DFT results

the breakup of the free SiH(OH)2⁻ ion into separated SiH(OH) and OH⁻ fragments was studied in ωB97M-V//ωB97X-D3(BJ) (remark: not checked against measurements), where its ΔE_diss(0 K) equals 3.30 eV.
An O atom (bonded to 1 In and 2 Ga at 1.88 to 2.16 Å) in In-Ga-Zn oxide (amorphous, 2:2:1 metal atomic ratio) (defect-free, melt-quenched sample 8) was studied in r²SCAN with semicore states (remark: such values missed their lab check; a learned potential made the glass), where its ¹⁷O C_Q equals 4.88 MHz.
Within r²SCAN+rVV10, one NH3 molecule in borophosphosilicate glass with three B and two P to 14 Si (modelled as Si28B6P4O75) (at one cell's lowest site, centred 2.27 Å from the nearest atom of the undisturbed glass, closest contact N to B 1.67 Å, at rest) (remark: the glass is a bond-switching model) is found to have a rigid-host harmonic frequency ω of guest mode 7 (in descending order of frequency) of 840 1/cm, a rigid-host harmonic frequency ω of guest mode 8 (in descending order of frequency) of 830 1/cm, a rigid-host harmonic frequency ω of guest mode 9 (in descending order of frequency) of 440 1/cm, a rigid-host harmonic frequency ω of guest mode 10 (in descending order of frequency) of 270 1/cm, a rigid-host harmonic frequency ω of guest mode 11 (in descending order of frequency) of 210 1/cm and a rigid-host harmonic frequency ω of guest mode 12 (in descending order of frequency) of 210 1/cm.
CNH* → NH* + C* on Si-terminated CoSi2(111) was studied in r²SCAN+rVV10//rev-vdW-DF2 (remark: not checked against measurements; the surface itself rearranges), where its energy of reaction with all species adsorbed separately equals 1.14 eV.
Within r²SCAN, a free-standing 0.67 nm thick (111) film of Ir (Fm-3m) (3 atomic layers, with 7.8 F atoms/nm² adsorbed in an ordered layer on the top face) (remark: not checked against measurements) is found to have an adsorption energy per F atom relative to ½ F2 (negative = bound, no ZPE) of -2.58 eV.
AlBr* and N(CH3)2* formation from Al(N(CH3)2)Br* on the Al3Sc(111) surface terminated by aluminum and scandium was studied in RPBE//rev-vdW-DF2 (remark: no saddle was found on the path), where its energy barrier of the proposed pathway from the adsorbed reactant equals 0.55 eV.
the aqueous reaction of HF2⁻ and NH4⁺ with Si(NH2)2(OH)-NHSiH3 (a model cluster for Si3N4) that breaks the Si–N bond (associative reaction path, 1 M etchant as a preformed complex, 3 added explicit waters) was studied in r²SCAN-D4/SMD//B3LYP-D4 (remark: this method missed its lab check), where its Gibbs free energy of association of the separated reactants into the reactant complex at 25 °C equals -7.1 kJ/mol, its free energy of the Si–F bond-forming transition state TS1 relative to the isolated reactants at 25 °C equals 15.5 kJ/mol, its G(first intermediate, adduct) − G(separated reactants) at 25 °C equals -40.1 kJ/mol, its TS2 free energy referenced to the free reactants (H-transfer step, T = 25 °C) equals -33.3 kJ/mol, its ΔG(IM2) relative to isolated reactants (adduct, T = 25 °C) equals -29.1 kJ/mol and its Gibbs energy ΔG of transition state 3 (silicon–fluorine bond formation) at 25 °C with respect to the reactants at infinite separation equals 2.6 kJ/mol.
gaseous Al(iBu)2 (name: diisobutylaluminium) was studied in PBE0-D3(BJ)//ωB97X-D3(BJ) (remark: not checked against measurements), where its vertical ionization energy equals 6.62 eV, its E(neutral) − E(anion) with both at the neutral equilibrium geometry equals 0.53 eV, its adiabatic electron affinity EA_ad equals 0.96 eV and its vertical photodetachment energy of the anion equals 1.21 eV.
An O atom (bonded to 2 In, 1 Ga and 1 Zn; 2.34 Å from the defect) at interstitial H (charge +1; as a hydroxyl; nearest metals Ga at 2.4 Å, Zn at 2.6 Å, In at 2.6 Å, Ga at 2.7 Å and Zn at 2.9 Å) in In-Ga-Zn oxide (amorphous, 1:3:2 metal atomic ratio) was studied in r²SCAN (remark: not checked against measurements; a learned potential made the glass; without the cell's charged background, about 0.2 eV higher per unit of positive charge; with the core hole its sign may differ), where its initial-state O 1s core-level shift (CLS) from the mean O binding energy in the defect-free film equals -0.07 eV and its change in the atom's initial-state O 1s binding energy on introducing the defect equals 0.05 eV.
Within DD-PBE0, substitutional F on the O site in amorphous In-Ga-O (In:Ga = 1:1) (at an O position whose bonds measured 1.88 and 1.93 Å to Ga and 2.17 Å to In before the defect was introduced) (remark: a learned potential made the glass; not checked against measurements; one site in one model; includes a lasting rearrangement of the glass) is found to have a (+/-) CTL below the CBM of -0.75 eV.
Within r²SCAN+rVV10, the reaction Si-N + NH3 → Si-NH2 + H-N of one molecule with one Si-N bond in amorphous phase of Si3N4 (for one representative 1.74 Å Si–N bond, attacked Si coordinated by 4 N, leaving N by 3 Si, at 118° and 124° to the breaking bond) (remark: barely checked against measurements; a learned potential made the glass; other bonds change too; probably about 0.2 eV too low, to judge by coupled cluster on molecules; the highest of 2 saddles; the attacked bond doesn't fully break; a higher saddle may lie on the way) is found to have an E(TS) − E(free molecule) − E(empty glass) of 3.06 eV.
Within ωB97M-V//ωB97X-D3(BJ), the gas-phase dissociation B(O)Me⁺ → BO + CH3⁺ (remark: not checked against measurements) is found to have a ΔE_diss(0 K) of 2.76 eV.
Within PBEsol on rescaled r²SCAN geometries, a freestanding [111]-oriented nanowire, 0.56 nm in diameter, of Ru1 Si1 (Pm-3m, no. 221) (10 atoms per unit cell, composition Ru5Si5, T = 300 K, transport along the wire axis) (remark: not checked against measurements; very sensitive to the Fermi level) is found to have a ballistic conductance for a Fermi level shift of -0.2 eV of 1.19 G₀, a ballistic conductance for a Fermi level shift of -0.1 eV of 1.29 G₀, a ballistic conductance for a Fermi level shift of +0.1 eV of 2.78 G₀ and a ballistic conductance for a Fermi level shift of +0.2 eV of 3.00 G₀.
Within LAK on r²SCAN geometries, an O atom (bonded to 2 Ga and 1 Zn; to 2 Ga and 2 Zn without the defect; 2.49 Å from the defect) at interstitial H (charge +1; as a hydroxyl; nearest metals Zn at 2.2 Å, Zn at 2.4 Å, Zn at 2.5 Å, Ga at 2.7 Å and Zn at 2.9 Å) in amorphous Ga-Zn mixed oxide with a molar Ga-to-Zn ratio of 2:1 (remark: such values missed their lab check; a learned potential made the glass) is found to have a ¹⁷O C_Q of -3.71 MHz.
Pbca HfO2 doped with 3.12% Sn on the cation sublattice plus 3.12% uncompensated vacancies on the O sublattice (relaxed lattice parameters and positions (zero stress), one Hf31SnO62 SQS, no configurational averaging) was studied in r²SCAN (remark: not checked against measurements), where its energy relative to the polar orthorhombic Pca2_1 phase equals -5.4 meV per formula unit.
gaseous acnac (name: the neutral radical of the 4-methylamino-3-penten-2-onato ligand) was studied in binary-encounter-Bethe (BEB) theory on Hartree-Fock orbitals with an ωB97M-V threshold (remark: not checked against measurements), where its position of the maximum in the electron ionisation cross-section equals 82 eV.
Within CCSD(T)//PBE0-D3(BJ), the gas-phase reaction AuMe3(OH2) → AuMe3 + H2O is found to have a bond dissociation enthalpy (BDE) at 298 K of 59.8 kJ/mol.
Within scalar-relativistic r²SCAN, an isolated pair of neutral Be and K atoms (lowest electronic state found) is found to have a highest occupied one-electron energy level at an internuclear separation of 1.3 Å of -2.90 eV, a highest occupied one-electron energy level at an internuclear separation of 1.4 Å of -2.93 eV, a highest occupied one-electron energy level at an internuclear separation of 1.5 Å of -2.93 eV, a highest occupied one-electron energy level at an internuclear separation of 1.6 Å of -2.90 eV, a highest occupied one-electron energy level at an internuclear separation of 1.8 Å of -2.87 eV and a highest occupied one-electron energy level at an internuclear separation of 2 Å of -2.52 eV.
A full inhibitor layer of 1,2-ethanedithiol (bound by ethanedithiol → C2H5S2* + ½ H2) on bare Ru(0001) (1.57 nm² cell, 3.2 molecules per nm²) was studied in r²SCAN+rVV10, where its largest opening diameter after removal of the most weakly bound molecule equals 4.2 Å, its fractional coverage based on van der Waals radii equals 0.84, its diameter of the largest pinhole in the layer equals 1.9 Å and its average height of each molecule's highest atom above the surface equals 4.2 Å.
e + SiCl2(NCO) → Cl + SiCl(NCO)+ + 2e (dissociative ionization, gas phase) was studied in r²SCAN-D4//ωB97X-D3(BJ) (remark: not checked against measurements), where its thermochemical onset at 0 K equals 12.25 eV.
Within r²SCAN on PBEsol geometries, amorphous NiSi2 (melt-quenched) (remark: a learned potential made the glass) is found to have a N(E_F) of 0.31 states/(eV atom) and an energy above the Fm-3m crystal of 0.273 eV/atom.
The reaction O-H* + SiMe3Cl → O-SiMe3* + HCl (first ligand exchange) on hydroxylated alpha-Al2O3 (0001) surface with 15.3 bridging OH groups per square nanometre (A = 1.37 nm² per surface cell) was studied in ωB97M-V//r²SCAN+rVV10 (remark: not checked against measurements), where its adsorption energy of the reactant before it reacts (negative values mean binding) equals -0.55 eV, its net reaction energy including product desorption, from separated reactants to separated products equals 0.20 eV and its overall reaction energy at the best site found, separated reactants to separated products equals 0.03 eV.
Within optB88-vdW//rev-vdW-DF2, Si2H6* → 2 SiH3* on F-precovered Mo(110) (7.1 F/nm²) (in-plane cell area 1.12 nm²) (remark: the same calculation in rev-vdW-DF2 missed its lab check on clean surfaces' barriers; the layer rearranges into a higher form than its reference, and a lower one may exist; further bonds break past the saddle) is found to have an apparent activation barrier, referenced to the gas-phase reactant of -1.93 eV.
Within HSE06 on r²SCAN geometries, an O atom (neighbours Zn at 1.90 Å (which has 4 O), Zn at 1.91 Å (3 O), In at 2.03 Å (6 O); 2.78 Å from the defect) at interstitial H (charge -1; as H on metal; nearest metals Zn at 1.7 Å, In at 1.9 Å, In at 3.4 Å, Zn at 3.5 Å and Ga at 3.5 Å) in reduced-density amorphous InGaZnO4 (ρ = 4.75 g cm⁻³) (remark: such values missed their lab check; a learned potential made the glass; usually not the lowest form at this charge; includes a lasting rearrangement of the glass) is found to have a ¹⁷O C_Q of 5.18 MHz and a quadrupole asymmetry parameter η of 0.02.
Within rev-vdW-DF2, the reaction Mo(N(CH3)2)3N* → Mo(N(CH3)2)3* + N* on Mo/N-terminated β-Mo2N(001) (remark: this method missed its lab check; no saddle, as the path falls straight to the products) is found to have an energy barrier of the proposed pathway from the adsorbed reactant of 0.85 eV.
Bi solute substituting for W at the screw dislocation with Burgers vector 1/2⟨111⟩ in W (Im-3m, no. 229) (dislocation with b = 1/2⟨111⟩ lying along ⟨111⟩, defect–image distance 8.2 Å along the line) was studied in GGA-PBEsol, where its d_NN(Bi) in the bulk equals 2.8 Å and its q_Löwdin(Bi), bulk equals 0.06 e.
Within RPBE//r²SCAN+rVV10, the reaction Cl* + H* → HCl(g) (recombinative desorption) at neighbouring atoms of two dimers in one row (Si-Cl and Si-H) on H-terminated Si(001)-(2×1) apart from the reaction site, with one Ge atom in the nearest equivalent top-layer site not bonded to the reaction site (A = 2.36 nm² per surface cell) (remark: r2SCAN+rVV10 missed its lab check on barriers; a lower path may exist; the saddle may be that of another motion) is found to have a forward reaction barrier, E_a,fwd of 2.86 eV, a ΔE‡_rev (adsorbed products) of 0.03 eV and a ΔE‡_overall, largest rise from any state to a subsequent one, desorption step included of 2.86 eV.
the gas-phase dissociation Ir(C5Me5)(C2H4)⁻ → Ir(C2H4) + C5Me5⁻ was studied in ωB97M-V//ωB97X-D3(BJ) (remark: not checked against measurements), where its ΔE_diss(0 K) equals 3.42 eV.
Within r²SCAN, As on Ga's site next to interstitial H in zinc-blende GaAs (F-43m) (in its lowest form at each charge) is found to have a relaxation volume in charge state +1 with the Fermi level at the valence band maximum of 12.8 Å^3, a trace of the relaxation volume tensor for q = +1, E_F at the CBM of 30.5 Å^3, a dΔE_f/dε for (001) in-plane biaxial strain (positive in tension), q = +1, ε_F = 0 at the VBM of -66 meV/%, a lowest slope of formation energy vs. tensile strain among defect orientations, uniaxial stress along [110], charge +1, Fermi level at the valence band maximum of -58 meV/% and a maximum strain derivative of the defect formation energy over orientations, uniaxial tension along [110], charge state +1, Fermi level at the VBM of -7 meV/%.
The extrinsic stacking fault (ESF) on (111) in In1 Sb1 (F-43m, no. 216) (repeat distance 49 Å) was studied in HSE06 on r²SCAN geometries (remark: the cell has little or no gap; a shift away from the gap comes only from the repetition), where its calculated band-gap shrinkage equals -0.008 eV, its ΔE_v relative to the perfect crystal equals 0.003 eV and its CBM shift relative to the perfect crystal equals 0.011 eV.
A substitutional gold dopant in c-Si (charge +1, spin 1, about Cs symmetry, nucleus: Au with 4 Si at 2.44 to 2.47 Å, part of the defect and with the most spin) was studied in PBEsol on HSE06 geometries (remark: the ground state is unsure), where its Voronoi spin population of the atom equals 0.279 electrons.
Within ωB97M-V/SMD//B3LYP-D4, the second intermediate in the aqueous cleavage of the Si-O bond of Si(OH)3-OPO(OH)2 (a cluster model of phosphosilicate glass) by water (helped by H3PO4) (3 further explicit waters, etchant at 1 mol/L, associative path; at this point: adduct) is found to have a WBI of the Si–O bond to the leaving group of 0.48, a central Si atomic charge (IAO) of 1.88 e and an IAO-derived partial atomic charge on the O being displaced of -0.98 e.